r2SCAN+rVV10 with HSE06 band edges predicts that 1L-MgCl2/1L-PdS2 has a conduction band offset (MgCl2 relative to PdS2) of 2.21 eV. r2SCAN+rVV10 with HSE06 band edges predicts that 1L-WTeSe/1L-PtTeSe has a conduction band offset (WTeSe relative to PtTeSe) of 0.542 eV.